Simulation summary

[HSE] near-interface Ge dangling bond with three Ge back-bonds at GeO₂/Ge(001), at a depth of 0.8 Å in the Ge from interface 1 (remark: one site in one model; this method failed its lab check on Si and SiC): vertical charge transition level above the Ge VBM (charge 0 → -1) = 0.45 eV, Franck-Condon relaxation energy in charge state -1 after the vertical transition from 0 = 0.40 eV, total mass-weighted displacement, 0/-1 = 4.7 amu^½ Å
[RPBE on r2SCAN geometries] Rh_Ru in a-Ru₇₂B₂₈, average over sites (remark: not checked against measurements; a learned potential made the glass): ΔE_sub, reference: bulk Rh, bulk Ru = -0.12 eV
[RPBE] an O vacancy near the interface of SiO2 on the polar faces of 4H-SiC, 0.9 Å into the amorphous SiO2 from interface 1, the Si face, (0001), of 4H-SiC against SiO2, total charge 0, reaction: Si-Si + H2O → Si-OH + H-Si (remark: one path at one site in one model; the bonds that change differ from those named; an end point may not be fully relaxed; not checked against measurements): reaction energy = 0.18 eV
[ωB97X-D3(BJ)] gaseous RuH(CO)2⁺, singlet, cation of: dicarbonylhydridoruthenium: distance between Ru and H = 1.528 Å, Ru–C distance (center to ligand) = 1.852 Å, angle between two Ru–C bonds = 88 degrees, C–Ru–H angle = 85 degrees